First-principles data

monoclinic hafnium oxide, F–vacancy complex (F_O–V_O), on the O site with 3 Hf neighbours at a mean 2.08 Å and the O site with 3 Hf neighbours at a mean 2.08 Å, net spin 1 μB at charge +2 and 0 μB at charge +1, in a metastable form at charge +1 by DD-r2SCAN (remark: the pair isn't bound at some charges; such values missed their lab check) => vertical emission energy if radiative (electron capture at charge +2) 1.09 eV, vertical photoionization energy (electron release from charge +1) 3.26 eV
otherwise hydrogen-terminated 4H-SiC(0001) surface with steps one bilayer high, reaction SiF4(g) → SiF3* + F* (dissociative adsorption) at two neighbouring atoms of a step's edge (bare C and bare C), 2.62 nm² cell by r2SCAN+rVV10 (remark: this method missed its lab check on barriers; a barrierless path may exist; a spin crossing wasn't calculated) => activation barrier (from the adsorbed state) 1.38 eV, transition-state energy (relative to the separated reactants) 1.15 eV, reverse barrier 1.93 eV, overall barrier (largest rise from any state to a later one) 1.38 eV
adsorbed CO on the Ni/Si-terminated (111) surface of NiSi, 1.16 nm² cell by rev-vdW-DF2 (remark: a forced packing, past saturation) => work function (11.2 per nm²) 5.88 eV, mean Bader charge per adsorbate (11.2 per nm²) -0.52 e
gaseous InMe(NiPr2), name: (diisopropylamido)(methyl)indium by ωB97M-V without VV10//ωB97X-D3(BJ) (remark: not checked against measurements) => mean static electronic polarizability 21.5 Å³
non-defect Hf-O bond near the interface of a-InGa3Zn2O8 covered by a-HfO2, 3.0 Å into the amorphous HfO2 from interface 1, total charge 0, reaction: Hf-O + H2O → Hf-OH + H-O by RPBE + transition-state theory with a kT/h prefactor (remark: one path at one site in one model; a route with other bond changes is lower; may include a change elsewhere in the stack; the products have a lower arrangement; not checked against measurements) => log10 of the zero-point-corrected reverse rate per second (at 125 °C) 0.9, log10 of the zero-point-corrected reverse rate per second (at 400 °C) 6.0
an isolated pair of neutral Ga and Pb atoms, lowest electronic state found, relative to the separate atoms by scalar-relativistic r2SCAN (remark: not checked against measurements; lacks spin-orbit coupling, which matters here) => interaction energy (1.8 Å apart) 4.897 eV, interaction energy (2 Å apart) 1.052 eV, interaction energy (2.2 Å apart) -0.953 eV, interaction energy (2.4 Å apart) -1.863 eV
amorphous In-Ga oxide (In:Ga = 3:1), O atom (bonded to 2 In and 1 Ga at 1.87 to 2.15 Å), defect-free, quenched sample 3 by LAK on r2SCAN geometries (remark: such values missed their lab check; a learned potential made the glass) => quadrupole coupling C_Q of ¹⁷O 5.09 MHz
indium at the Σ3 (112)[1-10] symmetric tilt grain boundary in fcc copper, substituting on the most open Cu site, one solute atom per 0.63 nm² by DFT-r2SCAN (remark: this method missed its lab check) => segregation energy from a substitutional site in bulk Cu (negative if bound) -0.35 eV
a-In–Ga–Zn–O with cation ratio In:Ga:Zn = 4:1:1, O atom (bonded to 2 In and 1 Ga; 3.85 Å from the defect) at interstitial H (charge +1; as a hydroxyl; nearest metals In at 2.4 Å, In at 2.8 Å, In at 2.8 Å, In at 2.9 Å and Ga at 3.0 Å) by LAK on r2SCAN geometries (remark: such values missed their lab check; a learned potential made the glass) => quadrupole coupling C_Q of ¹⁷O 5.53 MHz
clean W(100), one impact of a neutral 15 eV He atom, incident along the normal, on a line that passes 0.55 Å from W at the top and 1.49 Å from W 1.5 Å below the top, slab at 0 K by r2SCAN molecular dynamics (remark: one trajectory, not a mean) => greatest depth of the He (below the host's highest atom, negative above it) -0.92 Å, closest approach of the projectile to any W atom 1.14 Å, greatest recoil energy of any of the slab's W atoms 0.80 eV
surface reaction SiClI* → SiI* + Cl* on the Si-terminated IrSi(011) surface (axes b < a < c) by harmonic transition-state theory on optB88-vdW//rev-vdW-DF2 (remark: the same calculation in rev-vdW-DF2 missed its lab check on barriers) => log10 of the forward rate constant in s⁻¹ (200 °C) 7.9, log10 of the forward rate constant in s⁻¹ (300 °C) 8.7, log10 of the forward rate constant in s⁻¹ (400 °C) 9.3
amorphous InGaZnO4, Zn atom (bonded to 4 O; 3.16 Å from the defect) at an O vacancy (charge 0; the missing O was bonded to 2 In, 1 Ga and 1 Zn; nearest metals Ga at 1.4 Å, In at 2.0 Å, Zn at 2.5 Å, In at 2.7 Å and Zn at 3.2 Å) by DFT-r2SCAN (remark: not checked against measurements; a learned potential made the glass; with the core hole its sign may differ) => initial-state Zn 1s binding-energy shift (relative to its element's mean in the defect-free film) -0.33 eV, initial-state Zn 1s binding-energy shift (relative to the same atom without the defect) -0.12 eV
H interstitial in an amorphous In-Zn mixed oxide (In:Zn = 1:3 by moles of metal), Fermi level at the conduction band minimum, against ½H2 by DFT-r2SCAN (remark: a learned potential made the glass; not checked against measurements) => standard deviation over samples of the formation energy at the most stable site (charge +1) 0.24 eV, standard deviation over samples of the formation energy at the most stable site (charge -1, counting only the hydride at -1) 0.08 eV
Ni5Al3 (Cmmm), Al-on-Ni antisite, the 4h Ni site, with the a axis shorter than b by RPBE + defect scattering theory (remark: not checked against measurements) => residual resistivity in the dilute limit (averaged over directions) 23.2 μΩ cm per at.%
gas-phase dissociative electron attachment e⁻ + MoCl5(SMe) → MoCl5⁻ + SMe by ωB97M-V//ωB97X-D3(BJ) (remark: not checked against measurements; far from the other functionals; spin-contaminated) => thermochemical threshold energy at 0 K -3.67 eV
interstitial O in amorphous Ga-Zn oxide (Ga:Zn = 1:5), at a site where it rests at charge 0 as a peroxide ion, with O bonded to Zn at 2.03 Å, Zn at 2.04 Å, Zn at 2.06 Å, and O bonded to Zn at 1.93 Å, Zn at 2.10 Å, Fermi level at the conduction band minimum, against ½O2 by DFT-r2SCAN (remark: a learned potential made the glass; not checked against measurements, and a related check on crystals missed; one site in one model) => formation energy (charge 0) 0.51 eV, formation energy (charge -2) -0.92 eV